Simulation summary

compound	space group	method	result
tetragonal VO5P	P4/nmm, no. 129	r2SCAN+rVV10	DOS effective mass md* of the conduction band 4.9 mₑ; effective density of states for electrons at room temperature 2.7e+20 cm^-3; CB1–CB2 separation 0.00 eV; effective mass of a hole (m*h) 1.9 mₑ; mh* (DOS) 2.1 mₑ; effective density of states at the valence band edge at room temperature 7.8e+19 cm^-3
MgNi7P2	I4/mmm	DFT-r2SCAN	bulk elastic modulus 178 GPa
CsCu5Se3	Pmma	DFT-r2SCAN	5p-projected electron count per Cs site in the occupied bands 6.0; centroid of the occupied Cs 5p PDOS (E_VBM = 0) -9.59 eV; 3d-projected electron count per Cu site in the occupied bands 9.8; centroid of the occupied Cu 3d PDOS (E_VBM = 0) -2.79 eV; 4p-projected electron count per Se site in the occupied bands 4.9; centroid of the occupied Se 4p PDOS (E_VBM = 0) -3.91 eV
tetragonal EuSrBr2F2	P4mm, no. 99	r2SCAN+rVV10	electron effective mass 0.56 mₑ
orthorhombic USr2S4	Pbam, no. 55	r2SCAN+rVV10	electron effective mass 3.20 mₑ
triclinic C11H10BF2IN2	P-1, no. 2	r2SCAN+rVV10	magnitude of CQ(I) 1831 MHz; highest NQR transition frequency for I 549 MHz
Ta4WMo	P4/mmm	DFT-r2SCAN	interband ε2 at 3 eV 20; interband ε2 at 5 eV 17
NaC2O2	P21/c	r2SCAN with spin–orbit coupling	hole-band spin splitting 0.00 meV; linear-in-k valence-band spin-splitting parameter 0.00 eV Å; conduction-band spin splitting 0.00 meV; spin-splitting coefficient αCB 0.00 eV Å